Simulation summary

Within r2SCAN, Cu-doped Σ7 (21-30)[0001] symmetric tilt grain boundary of hcp Ru (replacing Ru at the most open boundary site, coverage of one solute atom per 0.61 nm²) (remark: this method missed its lab check) is found to have a segregation energy from a substitutional site in bulk Ru (negative if bound) of -0.58 eV.